Calculated properties

Calculations on a surface Cu atom (bonded to 11 Cu, and to Al of the adsorbate; 2.0 Å below the adsorbate-free surface's top heavy atom; one of 3 alike) beside the adsorbed product of the step AlMe* → Al* + Me* (earlier: AlMe3 monomer dissociates at its bond to Me, then the fragment gives Me to the face) on adsorbate-free Cu (111) facet (1.14 nm⁻² coverage) with RPBE ΔSCF on r2SCAN+rVV10 geometries (remark: its lab check passed, but had no case like this; the product may have lower forms) yield a Cu 2p3/2 binding energy (referenced to the Fermi level, calibrated to one measured line) of 932.91 eV and a Cu 2p3/2 CLS relative to the substrate component of 0.10 eV.